Calculated properties

r2SCAN+rVV10 run on clean Si(001)-2×1, calculated in a cell of four dimers, neutral S atom on Si's site, 1.18 nm² cell (remark: the dopant has lost some of that site's bonds) finished: mean distance from sulfur in the sixth atomic layer to its bonded host neighbours = 2.33 Å